Calculated properties

When gaseous BCl(OH2) (name: aquachloroboron) is calculated with B2GP-PLYP-D3(BJ)//ωB97X-D3(BJ) (remark: not checked against measurements; the ion is at best metastable), the AEA is 0.37 eV and the vertical electron detachment energy of the anion is 0.70 eV. When IrO(chd)* → IrO* + chd* on the Ir(111) surface (chd: 1,3-cyclohexadiene) is calculated with rev-vdW-DF2 (remark: this method puts whole depositions too far uphill), the ΔE_rxn (species adsorbed separately) is -0.67 eV.